{"compound": "scandium orthotantalate (ScTaO4)", "space_group": "Cmmm", "system": "neutral V_O defect (next to 2 Sc and 1 Ta), 24-atom host supercell, chemical potentials taken from the elemental phases", "method": "DFT (PBE)", "ΔEf [eV]": 6.50}
{"compound": "AgCuIn4", "space_group": "I422", "system": "neutral V_In defect, 24-atom host supercell, chemical potentials taken from the elemental phases", "method": "DFT (PBEsol)", "ΔEf [eV]": 0.78}
{"compound": "GeO8Si3", "space_group": "Cmmm", "system": "neutral O_i defect, 24-atom host supercell, chemical potentials taken from the elemental phases", "method": "DFT (LDA)", "remark": "doubtful: it includes the strain energy of another functional's geometry", "ΔEf [eV]": 3.87}
{"compound": "CuNiZn2", "space_group": "Pmmm", "system": "neutral V_Zn defect, 32-atom host supercell, chemical potentials taken from the elemental phases", "method": "SevenNet-l3i5 (machine-learned potential)", "ΔEf [eV]": 1.47}
{"compound": "H5La2", "space_group": "I4_1/amd", "system": "neutral V_H defect (12-fold site), in the lanthanum-rich limit, using a cell of 28 atoms", "method": "MACE-MPA-0 (machine-learned potential)", "ΔEf [eV]": -0.36}
{"compound": "Al3AsGa2Sb4", "space_group": "Cm", "system": "neutral V_Ga defect (next to 4 Sb), 30-atom host supercell, chemical potentials taken from the elemental phases", "method": "DFT (PBEsol)", "remark": "doubtful", "ΔEf [eV]": 2.02}
{"compound": "NbO5Ta", "space_group": "Pm", "system": "neutral Nb_Ta defect, 28-atom host supercell, chemical potentials taken from the elemental phases", "method": "PET-OMat-S (machine-learned potential)", "ΔEf [eV]": 1.19}
{"compound": "2H-copper(I) gallium oxide", "space_group": "P6_3/mmc", "system": "neutral Li_i defect, 32-atom host supercell, chemical potentials taken from the elemental phases", "method": "DFT (PBE)", "remark": "doubtful: it includes the strain energy of another functional's geometry", "ΔEf [eV]": 1.17}
{"compound": "N2TiZr", "space_group": "P-6m2", "system": "neutral V_Ti defect, 36-atom host supercell, chemical potentials taken from the elemental phases", "method": "DFT (PBE)", "remark": "doubtful: it includes the strain energy of another functional's geometry", "ΔEf [eV]": 4.69}
{"compound": "CuAu-ordered GaInSb2", "space_group": "P-4m2", "system": "neutral Ga_In defect, 32-atom host supercell, chemical potentials taken from the elemental phases", "method": "PET-OMat-S (machine-learned potential)", "ΔEf [eV]": -0.06}
{"compound": "Cd4S3Se", "space_group": "P3m1", "system": "neutral Se-on-S antisite (site 2 of 3), 32-atom cell, from the pure elements", "method": "PET-OMAD-S (machine-learned potential)", "ΔEf [eV]": 0.16}
{"compound": "GaInLi3", "space_group": "R3m", "system": "neutral V_Li defect (next to 3 Ga, 4 In and 7 Li), 35-atom host supercell, chemical potentials taken from the elemental phases", "method": "vdW-DF-C09", "remark": "doubtful: it includes the strain energy of another functional's geometry", "ΔEf [eV]": 0.93}
{"compound": "Cd4S3Se3Zn2", "space_group": "P3m1", "system": "neutral V_Cd defect (site 4 of 4), 36-atom host supercell, chemical potentials taken from the elemental phases", "method": "PBEsol+D3", "remark": "doubtful: it includes the strain energy of another functional's geometry", "ΔEf [eV]": 4.36}
{"compound": "HfS2TaTe2", "system": "neutral V_Hf defect in a sheet, 36-atom host supercell, chemical potentials taken from the elemental phases", "method": "MACE-MPA-0 (machine-learned potential)", "ΔEf [eV]": 3.46}
{"compound": "HfO8TiV2", "space_group": "Cmm2", "system": "neutral Vac_V defect (site 2 of 2), 24-atom host supercell, chemical potentials taken from the elemental phases", "method": "DFT (r2SCAN)", "remark": "doubtful: it includes the strain energy of another functional's geometry", "ΔEf [eV]": 7.83}
{"compound": "W5Ge3", "space_group": "P63/mcm", "system": "neutral W vacancy (8-fold site), 32-atom cell, Ge-rich", "method": "DFT (r2SCAN)", "ΔEf [eV]": -1.20}